Formula	Symmetry	System	Functional	Gap between the layers (at 27.5% tensile strain) [Å]	Gap between the layers (at 30% tensile strain) [Å]
tungsten disulfide (WS2)	P6_3/mmc, no. 194	2H, tensile loading ∥ [10-10], uniaxial stress state	r2SCAN+rVV10	3.046	3.038